AgZnCoF6 in P-31c by PBE+U -> formation energy from the elements -2.1 eV/atom